Simulation summary

crystal  space group  theory  result
chalcopyrite BeGeN2  -  TASK  calculated energy difference ΔE_g between the smallest direct and fundamental band gaps in TASK 0.07 eV
F7PSi (100)  P2_13, no. 198  r²SCAN+rVV10  surface energy 0.11 J/m^2